Computed values

PBEsol predicts that baddeleyite-type TiO2 (P21/c) (-1.5% biaxial strain in the (001) plane) has a first-shell O bond distance (max.) of 2.146 Å and a lattice strain Δd/d0 of the (001) planes of 1.214 %. SevenNet-l3i5 (machine-learned potential) predicts that La₂MnFeO₆ (R3̄) has a frequency of the lowest Γ-point optical mode (negative values denote imaginary frequencies) of -256.2 cm⁻¹. r2SCAN gives SrRh₂P₂ (P3₂21) an atomic volume of 18.5 A^3/atom. MS-B86bl gives TiAl (titanium aluminide) (P2₁/m) (remark: doubtful) a mean magnitude of the group velocity on the Fermi surface of 2.351 10⁵ m/s. HSE06 gives scheelite-type zirconium germanate a computed band gap of 5.80 eV. vdW-DF gives TaAgPtZn (I-4m2) an electronic density of states near the Fermi level (within about 0.2 eV) of 0.369 states/eV per atom and a mean magnitude of the group velocity on the Fermi surface of 3.005 10⁵ m/s. PBEsol predicts that SrPtAl₂ (R3̄m) has an orientation-averaged ρλ product of 13.50 10⁻¹⁶ Ω m², a resistivity–mean free path product in the basal plane of 10.79 10⁻¹⁶ Ω m², a ρ0 × λ (∥ c) of 27.23 10⁻¹⁶ Ω m², a VRH Poisson's ratio of 0.265, a longitudinal wave velocity of the polycrystalline aggregate of 4.290 km/s and a polycrystalline shear wave velocity of 2.426 km/s. PET-OMat-S (machine-learned potential) gives MgZrAuAg (F-43m) a Hill shear modulus of 30.58 GPa, a Young's modulus E in the Hill approximation of 83.07 GPa, an elastic stiffness constant C11 of 119.5 GPa, an elastic stiffness constant C12 of 86.74 GPa, an elastic stiffness constant C44 of 46.44 GPa and a VRH Poisson's ratio of 0.358. PBEsol predicts that Na₃InP₂O₈ (C2/m) has a polycrystalline shear wave velocity of 3.332 km/s and a Debye temperature ΘD from the average sound velocity of 483.0 K. r²SCAN+D3(BJ) predicts that S (sulfur) (Cmme) (1 GPa) has a frequency of the lowest Γ-point optical mode (negative values denote imaginary frequencies) of 78.43 cm⁻¹. BEEF-vdW gives InGaSTe (P-3m1) an incompressibility of 16 GPa. PBEsol predicts that Sc₃In₃GaN₇ (R3m) ((0001) in-plane biaxial strain of -0.5%) has a frequency of the lowest Γ-point optical mode (negative values denote imaginary frequencies) of 66.15 cm⁻¹.